Computed values

Task: estimate the PBEsol result for Ca2NBr (space group R3m).
Answer: Hill shear modulus 33.75 GPa, Young's modulus (Voigt–Reuss–Hill average) 84.99 GPa, elastic constant C11 122.5 GPa, elastic constant C12 38.83 GPa and elastic constant C13 22.48 GPa

Task: estimate the PET-OMat-S (machine-learned potential) result for RhCuAl2 (space group Fm-3m).
Answer: Hill shear modulus 51.04 GPa, Young's modulus (Voigt–Reuss–Hill average) 137.7 GPa, elastic constant C11 178.9 GPa, elastic constant C12 138.1 GPa, elastic constant C44 92.54 GPa and Voigt-Reuss-Hill Poisson ratio ν_VRH 0.349

Q: What does PET-OMAD-S (machine-learned potential) give for K6Au2SeS3 (space group R3)?
A: The Hill shear modulus is 9.02 GPa, the Young's modulus (Voigt–Reuss–Hill average) is 23.55 GPa, the frequency of the highest optical mode at Γ in the computed cell is 344.3 cm⁻¹, the K3AuSe2–K3AuS2 mixing energy (R-3c endmembers as reference) is 1.239 meV/atom, the Voigt-Reuss-Hill Poisson ratio ν_VRH is 0.305 and the polycrystalline longitudinal sound velocity is 3.025 km s⁻¹.

Q: What does MACE-MPA-0 (machine-learned potential) give for In2SeBr2Cl2 (space group Fmmm)?
A: The Hill shear modulus is 6.03 GPa, the Young's modulus (Voigt–Reuss–Hill average) is 16.01 GPa, the frequency of the highest optical mode at Γ in the computed cell is 236.3 cm⁻¹, the In2SeCl4–In2SeBr4 mixing energy (I4/mmm endmembers as reference) is 1.818 meV/atom, the Voigt-Reuss-Hill Poisson ratio ν_VRH is 0.328 and the polycrystalline longitudinal sound velocity is 2.515 km s⁻¹.

Task: estimate the SevenNet-0 (machine-learned potential) result for ordered GaP0.8As0.2 (space group R3m).
Answer: Hill shear modulus 28.49 GPa, Young's modulus (Voigt–Reuss–Hill average) 75.22 GPa, elastic constant C11 108.7 GPa, elastic constant C12 50.42 GPa, elastic constant C13 47.61 GPa and elastic constant C33 118.2 GPa

Q: What does PET-OMat-S (machine-learned potential) give for AgCdAlSe3 (space group Cm)?
A: The Hill shear modulus is 16.08 GPa, the Young's modulus (Voigt–Reuss–Hill average) is 43.40 GPa, the Voigt-Reuss-Hill Poisson ratio ν_VRH is 0.349, the polycrystalline longitudinal sound velocity is 3.732 km s⁻¹, the polycrystalline transverse sound velocity is 1.795 km s⁻¹ and the Debye characteristic temperature from elastic data is 200.7 K.

Task: estimate the PET-OMAD-S (machine-learned potential) result for Cu2InAlO4 (space group C2/m).
Answer: Hill shear modulus 54.23 GPa, Young's modulus (Voigt–Reuss–Hill average) 145.4 GPa, Voigt-Reuss-Hill Poisson ratio ν_VRH 0.341, polycrystalline longitudinal sound velocity 6.186 km s⁻¹, polycrystalline transverse sound velocity 3.039 km s⁻¹ and Debye characteristic temperature from elastic data 446.7 K

Q: What does PET-OMat-S+D3(BJ) (machine-learned potential) give for AgHgAlTe3 (space group Cm)?
A: The Hill shear modulus is 13.07 GPa, the Young's modulus (Voigt–Reuss–Hill average) is 35.73 GPa, the Voigt-Reuss-Hill Poisson ratio ν_VRH is 0.366, the polycrystalline longitudinal sound velocity is 3.145 km s⁻¹, the polycrystalline transverse sound velocity is 1.444 km s⁻¹ and the Debye characteristic temperature from elastic data is 153.1 K.

Task: estimate the PET-OMAD-S (machine-learned potential) result for B1 barium monotelluride.
Answer: Hill shear modulus 15.68 GPa, Young's modulus (Voigt–Reuss–Hill average) 40.08 GPa, elastic constant C11 72.89 GPa, elastic constant C12 8.63 GPa, elastic constant C44 9.27 GPa and Voigt-Reuss-Hill Poisson ratio ν_VRH 0.278

Task: estimate the SevenNet-l3i5 (machine-learned potential) result for Mn2GeSiAs4 (space group I-4) (remark: not the ground state).
Answer: Hill shear modulus 14.20 GPa, Young's modulus (Voigt–Reuss–Hill average) 39.74 GPa, elastic constant C11 78.07 GPa, elastic constant C12 64.29 GPa, elastic constant C13 57.39 GPa and elastic constant C33 79.82 GPa

Q: What does MACE-MPA-0 (machine-learned potential) give for Ta7WN8 (space group P-3m1)?
A: The Hill shear modulus is 165.6 GPa, the Young's modulus (Voigt–Reuss–Hill average) is 438.1 GPa, the frequency of the highest optical mode at Γ in the computed cell is 516.0 cm⁻¹, the Voigt-Reuss-Hill Poisson ratio ν_VRH is 0.323, the polycrystalline longitudinal sound velocity is 6.478 km s⁻¹ and the polycrystalline transverse sound velocity is 3.315 km s⁻¹.

Task: estimate the PET-OMat-S (machine-learned potential) result for MgGa2SnN4 (space group I-42m).
Answer: Hill shear modulus 80.18 GPa, Young's modulus (Voigt–Reuss–Hill average) 202.0 GPa, elastic constant C11 200.8 GPa, elastic constant C12 106.8 GPa, elastic constant C13 108.2 GPa and elastic constant C33 211.6 GPa

Task: estimate the PET-MAD-S 1.6 (machine-learned potential) result for Ti2TaWN2 (space group P4mm).
Answer: Hill shear modulus 81.98 GPa, Young's modulus (Voigt–Reuss–Hill average) 215.1 GPa, elastic constant C11 347.3 GPa, elastic constant C12 203.2 GPa, elastic constant C13 166.4 GPa and elastic constant C33 166.7 GPa

Task: estimate the MACE-MPA-0 (machine-learned potential) result for HfZrN2O (space group I4mm).
Answer: Hill shear modulus 30.47 GPa, Young's modulus (Voigt–Reuss–Hill average) 84.69 GPa, elastic constant C11 147.7 GPa, elastic constant C12 125.5 GPa, elastic constant C13 101.2 GPa and elastic constant C33 202.5 GPa

Q: What does SevenNet-0 (machine-learned potential) give for Ni2Sn (space group Fd-3m)?
A: The Hill shear modulus is 19.84 GPa, the Young's modulus (Voigt–Reuss–Hill average) is 57.21 GPa, the elastic constant C11 is 180.3 GPa, the elastic constant C12 is 153.8 GPa, the elastic constant C44 is 26.07 GPa and the Voigt-Reuss-Hill Poisson ratio ν_VRH is 0.441.

Task: estimate the MACE-MPA-0 (machine-learned potential) result for HfZrGe (space group P4/nmm).
Answer: Hill shear modulus 61.80 GPa, Young's modulus (Voigt–Reuss–Hill average) 157.0 GPa, elastic constant C11 159.7 GPa, elastic constant C12 105.4 GPa, elastic constant C13 69.17 GPa and elastic constant C33 220.0 GPa